Calculated properties

Compound  Space group  Case  Method  Remark  Result
Au2Nb3  I4/mmm  -  r2SCAN + Boltzmann transport with electron-phonon scattering  this method missed its lab check on Hall coefficients for a constant mean free path  ordinary low-field Hall coefficient R_H for B ∥ a at 295 K (negative for electrons) 5.42 ×10⁻¹⁰ m³/C; 295 K low-field ordinary Hall coefficient (B along c, electrons negative, holes positive) 2.01 ×10⁻¹⁰ m³/C; orientationally averaged weak-field ordinary Hall coefficient at 295 K 4.29 ×10⁻¹⁰ m³/C; phonon-limited Hall mobility at 295 K from direction-averaged transport coefficients 15 cm² V⁻¹ s⁻¹
D513 Ni2Al3(11-20) under a thin melt-quenched TiN layer  -  layer of 44 atoms per nm², mean of 2 samples, 135 Å² surface cell  PBEsol + Boltzmann transport  the same calculation in r2SCAN missed its lab check on pure metals; a learned potential made the layer; so thin a layer can crystallize, which makes the result depend on the cell  complement of the specularity parameter, 1 - p (0 for specular scattering) 0.836; resistivity increase due to surface scattering times film thickness, per surface, for thick films, averaged over the direction of current flow 23.25 μΩ cm nm; Δρ·d per surface, thick-film limit, I ∥ [0001] 27.73 μΩ cm nm; Δρ·d per surface, thick-film limit, I ∥ [1-100] 18.77 μΩ cm nm
body-centered cubic Nb  -  r2SCAN structure  HSE06 + Boltzmann transport with a constant relaxation time  the same calculation in r2SCAN missed its lab check on Hall coefficients for a constant mean free path  ordinary low-field Hall coefficient R_H at 295 K (negative for electrons) 0.816 ×10⁻¹⁰ m³/C
zincblende GeSi  F-43m  Ni(Ge), ordered model, neutral  DFT (r2SCAN)  rough, as its electronic state depends on the k-points  Ni off-site displacement Δr 0.17 angstrom
OH/Mo(111)  -  -  r2SCAN+rVV10//rev-vdW-DF2  the same calculation in rev-vdW-DF2 missed its lab check  formation energy referenced to gas-phase H2O and H2 -1.41 eV
L10 PdZn  P4/mmm  -  RPBE + Boltzmann transport  the same calculation in r2SCAN missed its lab check  ρ_a(295 K), phonon-limited 5.50 μΩ cm; electron-phonon resistivity at 295 K along [001] 2.79 μΩ cm; direction-averaged phonon-limited resistivity at 295 K 4.15 μΩ cm
Si-doped t-Hf0.5Zr0.5O2 (P42/nmc, 6.25% Si on cation sites)  -  clamped to the polar phase's (111) plane at -3% biaxial strain, in its own lowest orientation, one quasi-random Hf15Zr15Si2O64 cell  DFT (PBEsol)  not checked against measurements; the tetragonal cell is distorted, and is tetragonal only on average  smallest of the three pseudocubic lattice parameters 5.040 angstrom; intermediate pseudocubic lattice parameter 5.091 angstrom; long-axis lattice parameter of the pseudocubic cell 5.221 angstrom
bare platinum(111)  -  Mo(CO)6 adsorbed, 1.07 nm² cell  optB88-vdW//r2SCAN+rVV10  not checked against measurements; a lower, reacted state exists; its electronic state is in doubt  adsorption energy for molecular (undissociated) adsorption, negative if favorable -2.15 eV
amorphous In-Ga-Zn-O (In:Ga:Zn = 2:2:1)  -  O atom (bonded to 2 In and 1 Zn; 3.55 Å from the defect) at interstitial H (charge +1; as a hydroxyl; nearest metals Zn at 2.5 Å, Zn at 2.6 Å, Ga at 2.7 Å, In at 2.7 Å and In at 2.9 Å)  DFT (r2SCAN)  such values missed their lab check; a learned potential made the glass  C_Q(¹⁷O) 4.90 MHz; asymmetry parameter of the nuclear quadrupole interaction 0.39
interstitial O in amorphous In-Ga-Zn oxide (In:Ga:Zn = 1:4:1)  -  at a site where it rests at charge 0 as a peroxide ion, with O bonded to In at 2.17 Å, In at 2.23 Å, and O bonded to Ga at 1.93 Å, Ga at 2.02 Å  DD-PBE0  a learned potential made the glass; not checked against measurements, and a related check on crystals missed; a single hole may be bound too weakly; one site in one model  transition level ε(-1/0) measured down from the CBM 1.28 eV; transition level ε(-2/-1) measured down from the CBM 1.93 eV; transition level ε(-1/0) measured from the VBM 2.73 eV; transition level ε(-2/-1) measured from the VBM 2.09 eV
reactant complex (RC) of the protolysis HfCl4(g) + N2H4(g) → Hf(NH2NH)Cl3(g) + HCl(g)  -  singlet  r2SCAN-D4//ωB97X-D3(BJ)  not checked against measurements  enthalpy relative to the separated reactants at 298 K -108.2 kJ/mol
amorphous In-Ga-Zn-O (In:Ga:Zn = 3:1:1)  -  defect-free  HSE06 ΔSCF on r2SCAN geometries  such values missed their lab check; a learned potential made the glass  change in the mean binding-energy difference O 1s less Ga 2p (relative to crystalline β-Ga2O3, mean over 4 quenched samples) -0.41 eV; change in the mean binding-energy difference O 1s less Ga 2p (relative to crystalline β-Ga2O3, lowest of 4 quenched samples) -0.46 eV; change in the mean binding-energy difference O 1s less Ga 2p (relative to crystalline β-Ga2O3, highest of 4 quenched samples) -0.34 eV; 1σ scatter of the shift in mean BE(O 1s) − mean BE(Ga 2p) over 4 quenched structures 0.05 eV; change in the mean binding-energy difference O 1s less In 3d (relative to crystalline In2O3, mean over 4 quenched samples) -0.03 eV; change in the mean binding-energy difference O 1s less In 3d (relative to crystalline In2O3, lowest of 4 quenched samples) -0.11 eV
CH3O adsorbed on Si-terminated t-MoSi2(112)  -  -  RPBE//rev-vdW-DF2  the same calculation in rev-vdW-DF2 missed its lab check  energy of formation from CH4(g), H2O(g) and H2(g) 0.21 eV
NH2/NH-terminated β-Si3N4(0001) (6.0 NH2 nm⁻², 6.0 NH nm⁻²)  -  reaction Hf-N-H* + AlCl3 → Hf-N-AlCl2* + HCl (next cycle's ligand exchange; following N-H* + HfCl4 → N-HfCl3* + HCl and then N-HfCl3* + NH3 → N-HfCl2(NH2)* + HCl and then N-HfCl2(NH2)* + NH3 → N-HfCl(NH2)2* + HCl and then N-HfCl(NH2)2* + NH3 → N-Hf(NH2)3* + HCl; the grafted Hf is bonded to one N and two NH2 of the surface), 1.50 nm² cell  r2SCAN+rVV10  this method missed its lab check on barriers; the saddle may be that of another motion  activation barrier from the adsorbed state 1.24 eV; transition-state energy relative to the separated reactants -1.96 eV; reverse barrier from an intermediate 0.52 eV; energetic span of the reaction path, desorption included (largest rise from any state to a later one) 1.70 eV
Si3N4 on Si(001)  -  Si vacancy with added 2 H (charge 0; 4.3 Å into the Si from the interface; nearest its centre are H at 0.9 Å, H at 0.9 Å and Si at 2.3 Å) in a stack  PBEsol on HSE06 geometries  atoms' shifts narrowly missed their lab check; one small model of the interface  initial-state Si 2p binding energy shift due to the defect, for a single atom 4.5 Å from the defect centre 0.06 eV
bare (0001) surface of α-Al2O3  -  ordered monolayer of the carboxylic acid C12H24O3 (R-COOH → RCOO* + H*, R = 11-hydroxyundecyl, H* on a surface anion), 2.56 molecules per nm², 1 per cell  rev-vdW-DF2  not checked against measurements  average reaction energy per adsorbate (uncoated surface and gas as reference, negative = favourable) -3.09 eV; ΔE_rxn per unit area (vs uncoated surface + gas, negative if exothermic) -7.9 eV/nm²
diamond cubic Si  -  Ge(i), charge 0, atom: Ge with 7 Si at 2.37 to 2.91 Å, part of the defect  HSE06 ΔSCF on r2SCAN geometries  such values missed their lab check; one k-point can split like atoms by about 0.3 eV  Ge 2p BE shift referenced to the germanium-on-silicon defect with charge 0 0.00 eV
first transition state in the aqueous oxidation of the Ga-N bond of GaCl2(H2O)-NH2 (a cluster model of GaN) by H2O2  -  3 further explicit waters, etchant at 1 mol/L, multistep oxidation; at this point: Ga-O forms and 3 H transfers  ωB97M-V/SMD//B3LYP-D4  -  Ga-N Wiberg bond order (bond to the leaving group) 0.45; IAO charge on the central Ga atom 1.03 e; charge of the departing N atom in the intrinsic atomic orbital basis -0.77 e; WBI of the forming Ga–O bond 0.39
Co/Si-terminated CoSi2(110) with adsorbed SiI2  -  -  RPBE//rev-vdW-DF2  the same calculation in rev-vdW-DF2 missed its lab check; an adsorbate has partly split  E_ad (negative = bound) -1.67 eV; energy of formation from HI(g), SiH4(g) and H2(g) -1.70 eV
gaseous SiCl2BrI  -  name: bromodichloroiodosilane  ωB97M-V//ωB97X-D3(BJ)  -  IP_vert 10.03 eV; adiabatic ionisation potential (AIP) 9.77 eV
reaction of [Zn(H2O)6]²⁺ with NO3⁻ in water to give [Zn(NO3)(H2O)5]⁺ and H2O  -  ligand, in any protonation state: nitrate  LC-ωPBE-D3(BJ)/SMD//B3LYP-D4 with no outer waters  the same calculation in ωB97M-V/SMD missed its lab check; the method's mean absolute error on like measurements is 8.8 log units  log10 of the association constant at 25 °C -0.1
elementary step AlCl3I* + * → AlCl3* + I* on θ-CuAl2(001) with Al termination  -  -  r2SCAN+rVV10//rev-vdW-DF2  this method puts whole depositions too far uphill  reaction energy E_rxn, non-interacting separate adsorbates -0.23 eV
amorphous In-Ga-Zn-O (In:Ga:Zn = 4:2:3)  -  O atom (bonded to 3 In; to 4 In without the defect; 2.80 Å from the defect) at an O vacancy (charge +2; the missing O was bonded to 2 In, 1 Ga and 1 Zn; nearest metals Ga at 2.1 Å, In at 2.4 Å, In at 2.5 Å, Zn at 2.7 Å and In at 3.0 Å)  DFT (r2SCAN)  such values missed their lab check; a learned potential made the glass  C_Q(¹⁷O) 4.88 MHz; asymmetry parameter of the nuclear quadrupole interaction 0.49
Al(Me-amd)(CH3) adsorbed on Rh(111)  -  Me-amd: N,N'-dimethylacetamidinate  rev-vdW-DF2  this method missed its lab check  E_f (vs. Al(s), CH4(g), NH3(g), H2(g)) 1.30 eV
bare W(110)  -  tetrakis(dimethylamido)hafnium adsorbed on a full inhibitor layer of pyrrole (bound by pyrrole → C4H4N* + ½ H2; 4.7 per nm²), 1.48 nm² cell  optB88-vdW//r2SCAN+rVV10  not checked against measurements  adsorption energy for molecular (undissociated) adsorption, negative if favorable -1.28 eV
the gas-phase reaction SiCl(CH3)3 → SiCl(CH3)2 + CH3  -  -  rev-vdW-DF2//PBE0-D3(BJ)  not checked against measurements  enthalpy of reaction at 298 K 369.8 kJ/mol
single Na atom on freestanding 1H-WS2 monolayer with two adjacent S vacancies in the top S layer  -  -  r2SCAN+rVV10  not checked against measurements  crossing barrier from the upper face to the lower face, with the landed adatom as initial state 7.56 eV; through-layer migration barrier for an atom landing on the lower face, relative to its landing site 7.28 eV
amorphous Ga2O3 (a-Ga2O3)  -  Ga atom (neighbours O at 1.88, 1.89, 1.94, 1.95 and 1.99 Å; nearest metal Ga at 2.90 Å; 2.34 Å from the defect) at interstitial H (charge 0; as H on metal; nearest metals Ga at 1.8 Å, Ga at 2.3 Å, Ga at 2.7 Å, Ga at 3.0 Å and Ga at 3.0 Å)  DFT (r2SCAN)  a learned potential made the glass; this method's Ga and In couplings were 30 to 70% too small in two measured radicals; the isotropic part lacks core polarization; this form is never the stable one in HSE06  Ga-69 isotropic HFCC -31.1 MHz; principal value of A(⁶⁹Ga) with the smallest magnitude -25.6 MHz; intermediate-magnitude principal value of the ⁶⁹Ga hyperfine tensor -33.6 MHz; ⁶⁹Ga hyperfine principal value (largest in magnitude) -34.1 MHz
reaction Ni(iPr-dad)* → Ni* + iPr-dad* on Ni-terminated δ-Ni2Si(100) (axes b < a < c)  -  iPr-dad: 1,4-diisopropyl-1,4-diazabutadiene  harmonic transition-state theory on optB88-vdW//rev-vdW-DF2  the same calculation in rev-vdW-DF2 missed its lab check on barriers; an earlier saddle may be higher  decadic logarithm of the forward rate coefficient in s⁻¹ at 200 °C 9.1; decadic logarithm of the forward rate coefficient in s⁻¹ at 300 °C 9.8; decadic logarithm of the forward rate coefficient in s⁻¹ at 400 °C 10.3; log10(k_rev/s⁻¹) at 300 °C, per site at unit coverages 10.6
bcc W(110)/O (7 at./nm²)/fcc Cu(111) stack  -  listed from the bottom up, matched at 14:18 surface cells, strained by up to 1.3%, each crystal's close-packed rows turned from the last one's by 6°  DFT (PBEsol)  the same calculation in r2SCAN missed its lab check; an idealized interface  work of separation W_sep at the weakest plane 2.03 J/m^2
gaseous MoCpF2  -  name: (cyclopentadienyl)difluoromolybdenum  ωB97M-V//ωB97X-D3(BJ)  a ground state's spin is unsure  energy of the relaxed cation relative to the cation at the neutral geometry -0.65 eV; E(anion, optimized) − E(anion, neutral geometry) -0.12 eV
ring opening of Si(OH)2O(SiH2O) (a cluster model for strained SiO2) by H3PO4 in water at the Si–O bond of Si(OH)2-O  -  3 further explicit waters, etchant at 1 mol/L, associative path  ωB97M-V/SMD//B3LYP-D4  this method missed its lab check; a structure keeps a stray imaginary mode  electronic energy of the second saddle point (H transfer) relative to the separated-reactant asymptote -53.1 kJ/mol